DFT results

crystal  space group  system  theory  Nb solution enthalpy [eV]  heat of solution of niobium at its solubility limit [eV]  Nb-induced volume change per dopant atom [Å³]
V8GaC4  C2/m  dilute Nb solute  r2SCAN  -0.17  0.19  4.5
cubic Hf6ScN8  #225  dilute Nb impurity  r2SCAN  -1.00  0.43  0.6
Co28Al  I-43m  dilute Nb solute  r2SCAN  -0.58  0.17  3.7
orthorhombic Ti3SiN  #63  dilute Nb impurity  r2SCAN  -0.37  0.33  1.5
orthorhombic TiZr2N  #71  dilute Nb impurity  r2SCAN  0.54  0.54  1.8
monoclinic Ta5HfC5  #12  dilute Nb impurity  r2SCAN  -0.71  -0.07  0.6
HfTi5C5  C2/m  dilute Nb solute  r2SCAN  -0.45  -0.36  -3.2
ScZr5N4  C2/m  dilute Nb solute  r2SCAN  0.52  0.52  -4.3
hexagonal Ru3Mo  #194  dilute Nb impurity  r2SCAN  -0.44  0.30  2.2
tetragonal CrW8  #139  dilute Nb impurity  r2SCAN  -0.70  -0.40  5.7
orthorhombic Mo6Ta5Hf  #71  dilute Nb impurity  r2SCAN  -0.45  -0.34  -2.7
tetragonal Ir4Fe5  #139  dilute Nb impurity  r2SCAN  -0.83  1.06  6.1
Ta2SiC  P63/mmc  dilute Nb solute  r2SCAN  -1.04  0.13  0.1